At the r²SCAN+rVV10 level, Sr8PtBi5 (I-4, tetragonal) shows an electric field gradient V_zz at Pt of -6.20 ×10²¹ V/m² and an EFG asymmetry parameter η at the Pt site of 0.00.

At the r²SCAN+SOC level, VPd2Au (Cmcm, orthorhombic) shows a V orbital moment for magnetization along the a axis of 0.027 μB and a V orbital moment for magnetization along the b axis of 0.015 μB.

At the r²SCAN+SOC level, Ca2MnIr2 (C2/c, monoclinic) shows a Ca orbital moment for magnetization along [1 0 0.47] of -0.006 μB, a Mn orbital moment for magnetization along [1 0 0.47] of 0.060 μB, an Ir orbital moment for magnetization along [1 0 0.47] of 0.036 μB, a Ca orbital moment for magnetization along [−0.15 0 1] of -0.004 μB, a Mn orbital moment for magnetization along [−0.15 0 1] of 0.030 μB and an Ir orbital moment for magnetization along [−0.15 0 1] of 0.057 μB.

At the r²SCAN+SOC level, LaNi2Pt (R-3m, rhombohedral) shows a MAE/V of 0.075 MJ/m³ and a magnetocrystalline anisotropy energy of 0.016 meV per magnetic atom.

At the hybrid DFT (HSE06) level, Ba2PtInO6 (R-3m, rhombohedral) shows a maximum absolute local magnetic moment on Pt (atomic-sphere integration) of 0.45 μB and a maximum absolute local magnetic moment on O (atomic-sphere integration) of 0.12 μB.

According to r²SCAN with HSE06 band edges, Cl_O in ordered Mg0.25Cd0.75O (P-43m, cubic) (optimal growth conditions for forming the defect) (remark: further charges may be stable) has a formation energy (E_F = E_g/2) of -0.82 eV.

According to DFT (r2SCAN), V7Ru (Im-3m, cubic) has a G of 41.5 GPa, a Young modulus of 117 GPa and a Ranganathan–Ostoja-Starzewski anisotropy index of 2.2.

According to rev-vdW-DF2, cuprostibite (Cu2Sb) has a formation energy of 0.03 eV/atom. As measured, it has a formation enthalpy of -2.75 kcal/mol, or -0.0398 eV/atom.

According to DFT (r2SCAN), Ba2In5Al3 (P-4m2) has an elastic constant C44 of 21.6 GPa.

At the r²SCAN with HSE06 band edges level, Ni_Nb in stibiocolumbite (NbSbO4) (optimal growth conditions for forming the defect) (remark: further charges may be stable) shows a formation energy (E_F = E_g/2) of 1.89 eV.

According to r²SCAN+rVV10 with HSE06 band edges, Te_i in ordered GeTe0.5Se0.5 (R3m, rhombohedral) (remark: further charges may be stable) has an acceptor level (1−/0) above E_v of 0.01 eV, an acceptor level (1−/0) below E_c of 0.44 eV, a double acceptor level (2−/1−) above E_v of 0.04 eV and a double acceptor level (2−/1−) below E_c of 0.41 eV.

According to r²SCAN+SOC, Fe6RhPd (Cmmm, orthorhombic) has a MAE/V of 0.68 MJ/m³, a magnetocrystalline anisotropy energy of 0.072 meV per magnetic atom, an anisotropy field B_a of 0.78 T, a dimensionless magnetic hardness (κ) of 0.42 and an upper bound on (BH)_max of 873 kJ/m³.

At the r²SCAN+rVV10 level, TaAs(001) [I41md] on a SrCO3(101) [Pnma] substrate shows a minimum interfacial distance of 3.17 Å and an interfacial dipole shift of 0.22 eV.

According to r²SCAN with HSE06 band edges, Al_Si in ABW-type RbAlSiO4 (optimal growth conditions for forming the defect) (remark: further charges may be stable) has a formation energy (E_F = E_g/2) of 0.33 eV.

According to a learned potential, a-Sb25Si7Se55.1Te12.9 (remark: the network and its density may be an artifact of the potential) has a ⟨r⟩ of 2.511.

According to r²SCAN+U+rVV10, Tl2CrSnBr6 (P-1) has a spacing between the uppermost valence band and the next one of like spin of 1.00 eV.

According to hybrid DFT (HSE06), Ag3CoF7 (P1, triclinic) has a calculated smallest direct gap of 1.30 eV.

At the HSE06+SOC level, electron transport in As2Se3 (P-3m1, trigonal) shows a (PF/τ)_max (600 K) of 51 ×10¹⁰ W/(m K² s) and a (PF/τ)_max (900 K) of 100 ×10¹⁰ W/(m K² s).

At the HSE06+SOC level, electron transport in BaGeS2 (P21/c, monoclinic) shows a (PF/τ)_max (300 K) of 15 ×10¹⁰ W/(m K² s), a (PF/τ)_max (600 K) of 35 ×10¹⁰ W/(m K² s) and a (PF/τ)_max (900 K) of 51 ×10¹⁰ W/(m K² s).

At the DFT (r2SCAN) level, VCrPt2 (P4/mmm) shows an electric field gradient V_zz at Pt of -1.08 ×10²¹ V/m² and an EFG asymmetry parameter η at the Pt site of 0.80.

According to DFT (r2SCAN), Rb3BiF7 (Cm, monoclinic) has a m_e* (DOS) of 10 m_0, a N_c at 300 K of 7.9e+20 cm⁻³, an effective mass of holes of 18 m_0, a density of states effective mass of holes of 14 m_0, an effective valence band density of states (300 K) of 1.4e+21 cm⁻³ and a spacing between the uppermost valence band and the next one of like spin of 1.48 eV.

According to r²SCAN+rVV10, Ba2BiInS5 (Cmc21) has an rms displacement of In along the a axis at 298 K of 0.094 Å, a r.m.s. amplitude of vibration of indium parallel to the b axis at 298 K of 0.117 Å, a u_rms,∥c(In, 298 K) of 0.106 Å, an rms displacement of S along the a axis at 298 K of 0.102 Å, a r.m.s. amplitude of vibration of sulfur parallel to the b axis at 298 K of 0.111 Å and a u_rms,∥c(S, 298 K) of 0.108 Å.

According to DFT (r2SCAN), the 193Ir Mössbauer spectrum of MgZr3NiIr2Al2 (Amm2) has a QS(Ir) of 5.89 mm/s, an electric field gradient V_zz at Ir of 37.8 ×10²¹ V/m² and an EFG asymmetry parameter η at the Ir site of 0.26.

At the DFT (r2SCAN) level, gold-197 Mössbauer spectra of Y2Cu3AuAl4 (P-4m2, tetragonal) shows a QS(Au) of -1.23 mm/s, an electric field gradient V_zz at Au of -11.6 ×10²¹ V/m² and an EFG asymmetry parameter η at the Au site of 0.00.